Calculated properties

Within r2SCAN meta-GGA, an In atom (bonded to 5 O; 3.98 Å from the defect) at an O vacancy (charge 0; the missing O was bonded to 2 In, 1 Ga and 1 Zn; nearest metals Zn at 1.5 Å, In at 1.9 Å, Ga at 2.1 Å, In at 3.0 Å and Ga at 3.6 Å) in a-InGaZnO₄ cooled at a rate of 3 × 10¹² K/s (remark: not checked against measurements; a learned potential made the glass; includes a lasting rearrangement of the glass; with the core hole its sign may differ) is found to have an initial-state In 1s core-level shift (CLS) from the mean In binding energy in the defect-free film of -0.24 eV and an initial-state In 1s core-level shift (CLS) from the same atom's binding energy in the pristine structure of -0.01 eV.